First-principles data

Formula & Space group & System & Functional & Result \\
\hline
ScTaO4 & Pmn21 & (100) surface, 3.9 Å film & HISS+SOC & theoretical lowest direct bandgap 7.158 eV \\
Ga₃Zn₄Sr₂Ge & C222 & - & HISS & density of states within about 0.4 eV of the Fermi energy 0.292 states/eV per atom \\